Calculated properties

With r2SCAN, from the optical spectrum, we obtain for Mg$_2$Pd$_4$PbSi in R$\bar{3}$m, no. 166 a free-carrier plasma energy of 5.81 eV.
Calculations on CuSe in P4/nmm with PBEsol yield a resistivity of a square wire of width 8 nm at 300 K of 34.4 uOhm cm.